Computed values

We ran DFT (PBEsol) on Na2HfBrI5 [I4mm] (remark: doubtful) and found that its hole effective mass m_h* harmonically averaged over directions is 0.900 m_0.
We ran r2SCAN meta-GGA on Cs3OI [Pm-3m] and found that its hole effective mass m_h* harmonically averaged over directions is 0.998 m_0.
We ran r2SCAN+rVV10 on AlCsTe2 [C2/c] and found that its hole effective mass m_h* harmonically averaged over directions is 0.840 m_0.
We ran EV93 on GaAlS3 [Cc] and found that its hole effective mass m_h* harmonically averaged over directions is 1.627 m_0.
When Al2Zn3Te6 [R3] is calculated with r2SCAN meta-GGA, the hole effective mass m_h* harmonically averaged over directions is 0.639 m_0.
We ran r2SCAN+D3(BJ) on TiHf2S4Se2 [P3m1] and found that its hole effective mass m_h* harmonically averaged over directions is 0.197 m_0.
We ran BEEF-vdW on ordered KMg0.5Cd0.5As [P-4m2] (remark: doubtful) and found that its hole effective mass m_h* harmonically averaged over directions is 0.570 m_0.
We ran DFT (PBEsol) on MgGe2Zn2O5 [R3m] and found that its hole effective mass m_h* harmonically averaged over directions is 5.096 m_0.
When HgMnSeTe [Cm] is calculated with HISS, the hole effective mass m_h* harmonically averaged over directions is 0.276 m_0 and the largest local spin magnetic moment μ_spin is 4.644 Bohr magnetons.
We ran LAK on Ga2Al2N3P [Cmm2] (remark: doubtful) and found that its hole effective mass m_h* harmonically averaged over directions is 0.437 m_0.
We ran DFT (PBEsol) on ordered Sc2Se2Te0.5S0.5 [C2/m] and found that its hole effective mass m_h* harmonically averaged over directions is 0.279 m_0, its modulus of rigidity (Hill average) is 32.54 GPa, its modulus of elasticity (Hill average) is 79.97 GPa, its maximum zone-centre phonon frequency ω_max of the modelled cell is 302.9 cm⁻¹, its excess enthalpy over a mechanical mixture of Immm Sc2Se2Te and Immm Sc2Se2S is 25.57 meV/atom and its Poisson's ratio (Voigt–Reuss–Hill average) is 0.229.
When NaKTeBr6 [P312] is calculated with DFT-LDA (remark: doubtful), the hole effective mass m_h* harmonically averaged over directions is 1.893 m_0.
When Hf2GeN4 [P-3m1] is calculated with r2SCAN meta-GGA, the hole effective mass m_h* harmonically averaged over directions is 0.895 m_0.
We ran HSE06 hybrid DFT on GaHg2CuTe3S [P1] and found that its hole effective mass m_h* harmonically averaged over directions is 0.132 m_0 and its excess enthalpy over a mechanical mixture of I-4 CuHg2GaTe4 and I-4 CuHg2GaS4 is 19.70 meV/atom.
When Lu2GeMoO8 [I-4] is calculated with DFT (PBEsol) (remark: doubtful), the hole effective mass m_h* harmonically averaged over directions is 3.432 m_0.
When ordered Cs0.5K0.5H2N [Pm] is calculated with r2SCAN meta-GGA (remark: doubtful), the hole effective mass m_h* harmonically averaged over directions is 1.931 m_0.